DFT results

## Ni(CH3N(CH3)CH2C(CH3)O)(dmap) adsorbed on Si-terminated NiSi2(111), dmap: 1-dimethylamino-2-propoxide
RPBE//rev-vdW-DF2 results
remark: the same calculation in rev-vdW-DF2 missed its lab check
formation energy (against Ni(s), CH4(g), H2O(g), NH3(g) and H2(g)): 11.86 eV

## O vacancy near the amorphous SiO2/amorphous InGaZnO4 interface (model 2), 3.0 Å deep in a-SiO2 from interface 2, bonded to 2 Si, for EF at the valence band edge of a-InGaZnO4 and O2 molecules as the reservoir
HSE06 results
remark: one site in one model; a nearby site is lower; a lower state of another sort isn't counted; not checked against measurements
formation energy (charge 0): 5.24 eV

## N-doped amorphous Ga-Zn-O (one N_O, Ga:Zn = 1:5), O site, pre-defect bonds 1.88/1.90 Å to Zn and 1.98 Å to Ga, EF = EC, vs. ½N2 and ½O2
DD-PBE0 results
remark: a learned potential made the glass; not checked against measurements, and a related check on crystals missed; a single hole may be bound too weakly; one site in one model
formation energy (charge 0): 4.66 eV

## fluorine substituting for oxygen in amorphous InGaZnO4 with a low density of 4.75 g/cm³, on O site, pre-defect bond distances to Ga/In/In = 1.83/2.10/2.21 Å, EC − EF = 0, w.r.t. ½F2 and ½O2
r²SCAN results
remark: a learned potential made the glass; not checked against measurements; one site in one model; includes a lasting rearrangement of the glass
formation energy (charge -1): 0.19 eV

## NH2 adsorbed on Rh(111) precovered with 7.0 Cl per nm², 1.01 nm² cell
RPBE//rev-vdW-DF2 results
remark: the same calculation in rev-vdW-DF2 missed its lab check on clean surfaces
formation energy (against NH3(g) and H2(g)): 0.71 eV
change in adsorption energy from the clean surface (positive if weaker): 0.64 eV

## ring-C5 adsorbed on Mo(321), ring-C5: a ring of bare carbon atoms
rev-vdW-DF2 results
remark: this method missed its lab check
formation energy (against CH4(g) and H2(g)): 7.25 eV

## interstitial O near the interface of orthorhombic HfO2(100) on amorphous SiO2, 6.2 Å into the amorphous SiO2 from interface 2, bonded to 2 Si at charge 0, bonded to 2 Si at charge -2, Fermi level at the VBM of orthorhombic HfO2, against O2 molecules
HISS results
remark: one site in one model; its depth differs with its charge; not checked against measurements
formation energy (charge -2): 8.96 eV

## SiF2N(CH3)2 adsorbed on the Co/Si-terminated CoSi(100) surface
RPBE//rev-vdW-DF2 results
remark: the same calculation in rev-vdW-DF2 missed its lab check
formation energy (against CH4(g), NH3(g), SiH4(g), HF(g) and H2(g)): -1.15 eV

## CH3CCH2* on Si-terminated C54-TiSi2(111)
r2SCAN+rVV10//rev-vdW-DF2 results
remark: the same calculation in rev-vdW-DF2 missed its lab check
formation energy (against CH4(g) and H2(g)): 2.56 eV

## Si(CH3)2(N(C(CH3)(NCH3))(CH3))/Ru(0001)
RPBE//rev-vdW-DF2 results
remark: the same calculation in rev-vdW-DF2 missed its lab check
formation energy (against CH4(g), NH3(g), SiH4(g) and H2(g)): 5.42 eV

## AlH3F adsorbed on the Al/Rh-terminated RhAl(110) surface
r2SCAN+rVV10//rev-vdW-DF2 results
remark: the same calculation in rev-vdW-DF2 missed its lab check
formation energy (against Al(s), HF(g) and H2(g)): -4.12 eV

## CFC(O)O adsorbed on Ir(111)
optB88-vdW//rev-vdW-DF2 results
remark: the same calculation in rev-vdW-DF2 missed its lab check
formation energy (against H2O(g), CH4(g), HF(g) and H2(g)): 3.57 eV

## SiHN(CH3)2 adsorbed on the W (110) facet
optB88-vdW//rev-vdW-DF2 results
remark: the same calculation in rev-vdW-DF2 missed its lab check
formation energy (against CH4(g), NH3(g), SiH4(g) and H2(g)): -0.67 eV

## an interstitial O2 molecule in amorphous In-Ga-Zn oxide (In:Ga:Zn = 4:1:1), at a site beside a void where it rests at charge 0 as a triplet O2 molecule, with O bonded to no metal, and O bonded to no metal, Fermi level at the conduction band minimum, against O2 gas
HSE06 results
remark: a learned potential made the glass; not checked against measurements, and a related check on crystals missed; without dispersion; one site in one model
formation energy (charge 0): 1.26 eV
formation energy (charge -1): 0.51 eV
formation energy (charge -2): -0.27 eV

## CHC/PtSi(011), Si-terminated, axes b < a < c
optB88-vdW//rev-vdW-DF2 results
remark: the same calculation in rev-vdW-DF2 missed its lab check
formation energy (against CH4(g) and H2(g)): 3.41 eV

## N on O's site in amorphous In-Ga-Zn oxide (In:Ga:Zn = 2:2:1), at an O site originally bonded to Zn at 1.91 Å, In at 2.14 Å, In at 2.18 Å, In at 2.25 Å, Fermi level at the conduction band minimum, against ½N2 and ½O2
HISS results
remark: a learned potential made the glass; not checked against measurements, and a related check on crystals missed; one site in one model
formation energy (charge +1): 6.61 eV
formation energy (charge -1): 4.40 eV

## N-doped amorphous In-Ga-O (one N_O, In:Ga = 1:1), O site, pre-defect bonds 1.84/1.86 Å to Ga and 2.08 Å to In, EF = EC, vs. ½N2 and ½O2
DD-PBE0 results
remark: a learned potential made the glass; not checked against measurements, and a related check on crystals missed; a single hole may be bound too weakly; one site in one model
formation energy (charge 0): 4.62 eV

## CN adsorbed on Al/Ir-terminated IrAl(110)
rev-vdW-DF2 results
remark: this method missed its lab check
formation energy (against CH4(g), NH3(g) and H2(g)): 2.17 eV

## near-interface oxygen vacancy in a-Al2O3/a-InGa3Zn2O8, site with 1 Al and 2 Ga neighbors in amorphous InGa3Zn2O8, 0.8 Å away from interface 2, electron chemical potential at the a-InGa3Zn2O8 VBM, with respect to O2 molecules
r²SCAN results
remark: one site in one model; not checked against measurements
formation energy (charge 0): 5.19 eV

## F on O's site in amorphous In-Ga-Zn oxide (In:Ga:Zn = 1:2:1), at an O site originally bonded to Zn at 1.87 Å, Zn at 1.91 Å, In at 1.99 Å, Fermi level at the conduction band minimum, against ½F2 and ½O2
HSE06 results
remark: a learned potential made the glass; not checked against measurements; one site in one model; the ion has left its site, so it's more like an interstitial near a neutral vacancy; includes a lasting rearrangement of the glass
formation energy (charge -1): -0.19 eV

## O vacancy near the SiO2/Si0.75Ge0.25(001) interface, with Si0.75Ge0.25 strained to Si, 0.2 Å into the Si0.75Ge0.25 from interface 2, at a site bonded to 2 Si, Fermi level at the VBM of Si0.75Ge0.25, against O2 molecules
HSE06 results
remark: one site in one model; not checked against measurements
formation energy (charge +2): 7.33 eV
formation energy (charge 0): 5.28 eV

## O vacancy near the Si(001)/SiO2 boundary (model no. 3), 0.3 Å into the Si from interface 1, at a site bonded to 2 Si, Fermi level at the VBM of Si, against O2 molecules
r²SCAN results
remark: one site in one model; not checked against measurements
formation energy (charge 0): 5.14 eV

## an O vacancy near the interface of amorphous Hf0.5Zr0.5O2 on amorphous SiO2, 5.6 Å into the amorphous Hf0.5Zr0.5O2 from interface 1, at a site bonded to 3 Zr, Fermi level at the VBM of amorphous Hf0.5Zr0.5O2, against O2 molecules
r²SCAN results
remark: one site in one model; not checked against measurements
formation energy (charge +1): 2.54 eV
formation energy (charge 0): 6.16 eV
formation energy (charge -2): 13.90 eV

## Cu(CH3N(CH3)CH2CH(CH2)O)(dmap) adsorbed on Al-terminated θ-CuAl2(001), dmap: 1-dimethylamino-2-propoxide
rev-vdW-DF2 results
remark: this method missed its lab check; a bond is so stretched that an adsorbate may be little more than its pieces
formation energy (against Cu(s), CH4(g), H2O(g), NH3(g) and H2(g)): 6.40 eV